Ba3ZrTi2O9 in P4mm, #99, [100] axis strained uniaxially by +2.4%
functional: PBEsol
energy relative to the unstrained cell: 5.263 meV/atom
uniaxial stress, positive in tension: 5.501 GPa

PbGePBr in Pmn21, #31, (010) in-plane biaxial strain of +2%, no out-of-plane cell relaxation
functional: LDA
energy relative to the unstrained cell: 5.933 meV/atom
mean in-plane stress, positive in tension: 1.882 GPa

Sn3Ge3N8 in Pm, +2.25% biaxial strain in the (001) plane, other dimensions held
functional: PBEsol
energy relative to the unstrained cell: 10.04 meV/atom
mean in-plane stress, positive in tension: 5.456 GPa

NaBiS2 (sodium bismuth sulfide) in I41/amd, #141, +1% biaxial strain parallel to (001)
functional: PET-MAD-S 1.6 (machine-learned potential)
energy relative to the unstrained cell: 2.184 meV/atom
mean in-plane stress, positive in tension: 1.461 GPa

InN (indium(III) nitride), -1.5% biaxial strain parallel to (10-10)
functional: AM05
energy relative to the unstrained cell: 4.360 meV/atom
mean in-plane stress, positive in tension: -2.939 GPa

K3CO3F in R-3c, #167, -2% biaxial strain parallel to (10-10)
functional: PBE
energy relative to the unstrained cell: 2.061 meV/atom
mean in-plane stress, positive in tension: -0.956 GPa

Ba3Al2Si2 in Immm, #71, +0.5% biaxial strain parallel to (001)
functional: PET-OMAD-S (machine-learned potential)
energy relative to the unstrained cell: 0.371 meV/atom
mean in-plane stress, positive in tension: 0.375 GPa

Li6SbBi in R-3m, +1% biaxial strain in the (0001) plane, other dimensions held
functional: PET-OMAD-S+D3(BJ) (machine-learned potential)
energy relative to the unstrained cell: 1.060 meV/atom
mean in-plane stress, positive in tension: 1.009 GPa

Ge5Sn in P2/m, #10, +1.2% biaxial strain parallel to (001)
functional: SevenNet-l3i5 (machine-learned potential)
energy relative to the unstrained cell: 1.930 meV/atom
mean in-plane stress, positive in tension: 0.992 GPa

CdZnTe2 in P-4m2, #115, [100] axis strained uniaxially by -1.5%
functional: bond-order (force field)
energy relative to the unstrained cell: 0.849 meV/atom
uniaxial stress, positive in tension: -0.593 GPa

K5RbS6 in Amm2, #38, -3% biaxial strain parallel to (100)
functional: PBE
energy relative to the unstrained cell: 6.513 meV/atom
mean in-plane stress, positive in tension: -1.084 GPa

HfTi3AlN3 in P-3m1, #164, +1% [0001] uniaxial strain, lateral dimensions fixed
functional: PBE
energy relative to the unstrained cell: 1.257 meV/atom
uniaxial stress, positive in tension: 3.308 GPa